Simulation summary

Compound	Symmetry	System	observed	Functional	Remark	Result
Ca2 Co1 Rh3	R-3m	-	-	DFT-PBEsol	-	B_0 130 GPa
Au1 Na3 O1	Pm-3m	-	-	SCAN	-	calculated band gap E_g 1.34 eV
Ta2Se	P4/nmm	-	-	r2SCAN+D3(BJ)	without LO-TO splitting	highest phonon wavenumber at q = 0 (without LO–TO splitting) 219 cm^-1
SrCaMgAsSb	Cmc21	-	-	hybrid DFT (HSE06)	-	calculated band gap E_g 1.59 eV
Rh	R-3m	-	Rh (Fm-3m): resistivity = 4.51 μΩ cm (annealed)	DFT (r2SCAN)	-	electrical resistivity at 300 K 9.8 micro-ohm cm
HfO2	Pca21	-1% uniaxial strain along [010]	-	DFT (r2SCAN)	-	energy difference ΔE with respect to the unstrained lattice 1.261 meV per atom; σ_uniaxial (tensile > 0) -3.447 GPa
B1 In1 N2	P-4m2	-	-	DFT-PBEsol	-	harmonic average of the effective mass of holes over crystal directions 0.294 mₑ; G_VRH 114.5 GPa; VRH-averaged elastic modulus E 292.6 GPa; C11 399.8 GPa; C12 73.44 GPa
BaMgCd	P-6m2	-	-	PET-OMAD-S (machine-learned potential)	-	formation energy -0.17 eV/atom